* manganese iron cobalt germanide (Mn3Fe2Co6Ge) (space group Imm2, No. 44): PET-OMat-S (machine-learned potential) volume 12 Å³/atom
* Ag7Al3 intermetallic (space group Pmm2, No. 25), (110) face, film 4.7 angstroms in thickness: GGA-PBEsol (remark: doubtful) density of states within about 0.2 eV of the Fermi level 0.317 states/eV per atom
* tin zirconium oxide (SnZrO3) (space group R-3, No. 148), isolated sheet, 3-layer-thick film: r2SCAN+rVV10 mean distance to the nearest neighbour 2.106 Å
* barium calcium sulfide (Ba2CaS3) (space group P-3m1, No. 164), Na_Ba, 1 out of 8: GGA-PBEsol (remark: doubtful: the moment doesn't fit the electron count, so bands are partly filled on this k-mesh) net spin moment of the cell 0.664 μB, largest spin moment on one atom 0.058 μB